| compound | symmetry | case | theory | remark | result |
|---|---|---|---|---|---|
| B2 NiMn | Pm-3m | +4.5% uniaxial strain along [001], other dimensions held | BLYP | - | magnetic moment 2.22 μ_B/atom |
| CsRbHOCl | #1 | +1.5% biaxial strain parallel to (001) | DFT-HSE06 | - | volume per atom 29.6 Å³ per atom |
| BaZn | #166 | - | BEEF-vdW | - | E<sub>form</sub> -0.22 eV atom⁻¹ |
| Li2Mg2AsP | P-4m2 | 2 + 2 superlattice | DFT-r2SCAN | - | computed bandgap energy 1.80 eV |
| LiNbO3-type ZnSnO<sub>3</sub> | - | +1.5% strain applied along the [1-100] axis | DFT-PBEsol | without LO-TO splitting | highest Γ-point phonon frequency 663 cm^-1 |
| CsBrF2 | P63/mmc | - | PBE0-1/3+SOC | - | computed bandgap energy 6.39 eV |
| Nb2MoW | Ama2 | - | vdW-DF3-opt2 | - | density of states within about 0.4 eV of the Fermi energy 0.978 states/eV per atom; mixing energy relative to Nb<sub>3</sub>W and Mo<sub>3</sub>W in the Pm-3n structure -19.99 meV per atom |
| Mg<sub>3</sub>Rh<sub>3</sub>In | #166 | - | DFT-r2SCAN | - | phonon contribution to the basal-plane electrical resistivity at 300 K 9.718 μΩ·cm; phonon contribution to the c-axis resistivity at 300 K 11.24 μΩ·cm; electron-phonon coupling constant λ 0.157; mean free path of electrons at 300 K 19.52 nm |
| CaRhN | #123 | - | rev-vdW-DF2 | without LO-TO splitting | highest Γ-point phonon frequency 825 cm^-1 |
| YScO<sub>3</sub> | #74 | - | OFR2 | - | E<sub>form</sub> -3.62 eV atom⁻¹ |
| BaAg2AuZn | I4mm | - | rev-vdW-DF2 | - | volume per atom 23.3 Å³ per atom |
| hcp Au | P63/mmc | - | DFT-PBEsol | without LO-TO splitting | highest Γ-point phonon frequency 145 cm^-1 |